Computed values

Compound  Case  Functional  Remark  Distance from Ta to its nearest atom [Å]
interstitial Ta solute atom in organically modified silicate glass (SiCOH) with two methyl groups to every three Si  charge 0, mean over cells' lowest sites  r2SCAN  this method missed its lab check; the glass is a bond-switching model  1.78